DFT results

BaMg3 (space group P6_3/mmc) | SCAN+rVV10 | density of states within about 0.2 eV of the Fermi energy: 0.962 states/eV per atom
YGa3Al2 (space group P-3m1) | r²SCAN | density of states within about 0.2 eV of the Fermi energy: 0.196 states/eV per atom
TiMo2Al2, (100)-oriented slab, about 10 Å thick (on the ordered crystal's own axes), with Co for the outermost Al | HSE06 | density of states within about 0.2 eV of the Fermi energy: 0.430 states/eV per atom | spin polarization P close to the Fermi level: 18.38 % | largest local magnetic moment (spin contribution): 2.058 Bohr magnetons
Ta5Mo2 (space group R-3m), (0001) surface, 19.5 Å film | PBEsol | density of states within about 0.2 eV of the Fermi energy: 1.066 states/eV per atom
Pt5Pd3 (space group P4/mmm) | optB88-vdW | density of states within about 0.2 eV of the Fermi energy: 1.879 states/eV per atom
IrCuB (space group Fdd2), (100) surface, 8.6 Å film | r²SCAN | density of states within about 0.2 eV of the Fermi energy: 0.326 states/eV per atom
Zr3CoSi2 (space group Pnma), (100) slab, 10.5 Å film | r²SCAN | density of states within about 0.2 eV of the Fermi energy: 0.625 states/eV per atom
Cr8Ru5, (10-11)-oriented slab, about 8 Å thick, with Mo for the outermost Cr | r²SCAN | density of states within about 0.2 eV of the Fermi energy: 1.079 states/eV per atom
Hf4AuZnC2 (space group P-6m2), (11-20) slab, 6.5 Å film | HSE06 | density of states within about 0.2 eV of the Fermi energy: 0.486 states/eV per atom
NbWS3Se (space group Pm), sheet, 1 layer | HISS | density of states within about 0.2 eV of the Fermi energy: 0.292 states/eV per atom
YPd2Sn, (110)-oriented slab, about 7 Å thick | rev-vdW-DF2 | density of states within about 0.2 eV of the Fermi energy: 0.409 states/eV per atom
Ti3CuAl2 (space group P2/m), (001) slab, 20.5 Å film | rev-vdW-DF2 | density of states within about 0.2 eV of the Fermi energy: 1.091 states/eV per atom